Simulation summary

| compound | system | functional | remark | log10 of the rate constant in s⁻¹ for reaction from the adsorbed state at 25 °C | log10 of the rate constant in s⁻¹ for reaction from the adsorbed state at 250 °C | log10 of the rate constant in s⁻¹ for reaction from the adsorbed state at 600 °C |
|---|---|---|---|---|---|---|
| amorphous SiO<sub>2</sub> surface bearing 1.4 free OH groups per square nanometer | etch step (*O)2SiF2 + HF(g) + H2O(g) → (*O)SiF3 + *OH + H2O(g) (HF breaking the Si-O back bond, with H2O as the proton's relay; once the site has reacted with 1 HF), fourfold-coordinated Si, initially 1.58/1.58 Å from its F neighbors and 1.59/1.61 Å from its O neighbors, 1.61 Å bond dissociates, 1.45 nm² simulation cell | transition-state theory on HSE06-D3(BJ)//r2SCAN+rVV10 | r2SCAN+rVV10 missed its lab check on barriers; one patch of a glass that a learned potential made; one site of one small amorphous model; the surface is metastable, as it has a lower form | -7.8 | 0.2 | 4.5 |